InGa₃N₄ (I-42m, tetragonal) | r2SCAN | ΔH_f -0.46 eV atom⁻¹